DFT results

r2SCAN+rVV10 run on Ag2 La1 Sb2 [Cmcm] finished: average volume per atom = 24.5 Å^3/atom
r2SCAN+rVV10 run on (110) Ga3 V1 surface [I4/mmm] finished: surface energy σ = 1.55 J m⁻²
r2SCAN run on La2 Ni1 Si1 [Amm2] finished: bulk elastic modulus = 62 GPa
r2SCAN run on Mo2 O6 Rh1 [P42/mnm], neutral vacant O site, O-rich finished: formation energy = 3.90 eV
r2SCAN run on Sn6SiO8 [P63mc] finished: depth of the hole polaron level = 0.77 eV, self-trapping energy EST of a hole = 0.53 eV
G₀W₀@r2SCAN (with r2SCAN's spin-orbit coupling added) run on Lu2 O13 Zr5 [I-4m2] finished: calculated spin-orbit-corrected G0W0 minimum direct gap = 4.61 eV, calculated minimum direct gap minus fundamental gap from G0W0 with spin-orbit coupling = 0.00 eV
GW (G₀W₀@r2SCAN) run on C11 Si12 [C222], start: r²SCAN finished: calculated Eg = 2.01 eV
r2SCAN+U run on Cu1 O3 V1 [P-1] finished: bulk elastic modulus = 76 GPa